Computed values

Compound; Symmetry; System; Method; Surface formation energy [J m-2]
V3C; Cmcm; (010) surface; r²SCAN; 2.60